Computed values

[r2SCAN] Pt4SSe7 (space group Pm), atomically thin sheet, 2 layers (remark: doubtful): E_vac − E_CBM = 4.58 eV
[r2SCAN] AlIn2As3(11-20) (space group P3m1), 8.5 Å film: E_vac − E_CBM = 3.92 eV
[PBE] In2Al3As5 (space group R3m), (11-20) surface, 8.3 Å film: E_vac − E_CBM = 3.90 eV
[PBE] LuScSbBi, (11-20)-cut slab, about 9 Å thick, with P for the outermost Bi: E_vac − E_CBM = 3.94 eV
[LDA] cadmium dichloride, Se_{Cl} in a sheet, 1 in 24 (remark: doubtful): E_vac − E_CBM = 7.08 eV
[HSE06@PBE] Ga2GeSiO7(010) (space group Cm), 8.1 Å film: E_vac − E_CBM = 5.17 eV
[PBE+D3(BJ)] ReTaS4 (space group Pm), atomically thin sheet, 1 layer: E_vac − E_CBM = 4.36 eV
[PBE] ZnHgSe2(11-20) (space group P3m1), 8.3 Å film: E_vac − E_CBM = 4.32 eV
[PBE+D3(BJ)] BiSbSe2Te, atomically thin sheet: E_vac − E_CBM = 4.69 eV
[r2SCAN+D3(BJ)] 2H ε-gallium monoselenide, atomically thin sheet, 1 layer: E_vac − E_CBM = 3.58 eV [observed: GaSe (phase not stated): electron affinity = 3.35 eV]
[r2SCAN] ReNbMo2S8, atomically thin sheet: E_vac − E_CBM = 4.38 eV
[r2SCAN] zinc-blende boron monophosphide(110), 9.6 Å film: E_vac − E_CBM = 5.04 eV
[rSCAN] GeSi2N4(010) (space group P21/m), 7.4 Å film: E_vac − E_CBM = 4.86 eV
[LDA] Bi4S3Te3 (space group Cm), sheet, 2 layers (remark: doubtful): E_vac − E_CBM = 4.55 eV
[HSE06@PBE] Bi2Sb2SeTe5 (space group Pm), atomically thin sheet, 2 layers (remark: doubtful): E_vac − E_CBM = 4.14 eV
[revPBE+D3(BJ)] ilmenite magnesium metastannate(0001), 9.4 Å film: E_vac − E_CBM = 3.16 eV
[HSE06] titanium(IV) oxide(B), (001) face, 19.0 Å film: E_vac − E_CBM = 3.98 eV [observed: TiO2 (rutile, P42/mnm): electron affinity = 4 eV (single crystal, derived from Au barrier height, assuming effective mass 9 m0, Au Schottky barrier)]
[r2SCAN+rVV10] WSeTe (space group R3m), atomically thin sheet, 2 layers (remark: doubtful): E_vac − E_CBM = 4.68 eV
[PBE+D3] In2SeS, neutral S vacancy in a sheet, 36-atom cell (remark: doubtful): E_vac − E_CBM = 4.76 eV
[PBE0@PBE] zinc-blende SiGe(110) (space group F-43m), 9.9 Å film, hydrogen-capped: E_vac − E_CBM = 2.82 eV
[HSE06] GaIn2As3(100) (space group I-4m2), 4.2 Å film: E_vac − E_CBM = 3.57 eV
[PBEsol] wurtzite ZnSe (space group P63mc), (10-10) surface, 6.9 Å film: E_vac − E_CBM = 3.82 eV [observed: ZnSe (F-43m): electron affinity = 4.09 eV (approximate value)]
[PBE0@PBE] wurtzite aluminum monophosphide(10-10) (space group P63mc), 10.0 Å film: E_vac − E_CBM = 3.31 eV
[r2SCAN+D3(BJ)] zinc orthosilicate(010) (space group Pbam), 9.4 Å film: E_vac − E_CBM = 3.13 eV